Computed values

a-SiO$_2$ (4.1 OH/nm²), reaction O-H* + MoOF4 → O-MoOF3* + HF at a full inhibitor layer of bis(dimethylamino)dimethylsilane (bound by SiMe2(NMe2)2 + H* → SiC4H12N* + C2H7N; 2.1 per nm²), less one molecule per cell,, simulation cell cross-section 1.45 nm² by r2SCAN+rVV10 (remark: one patch of a glass that a learned potential made; the reference layer relaxed to a lower form; the slab has a lower form) => H–F distance between the reacting atoms in the transition state 1.47 angstrom, Mo–O distance between the reacting atoms in the transition state 2.03 angstrom, d(O–H)_TS, shortest of 3 reacting pairs 1.04 angstrom, longest reacting O–H distance at the TS (of 3) 1.36 angstrom, Mo–F distance between the reacting atoms in the transition state 2.08 angstrom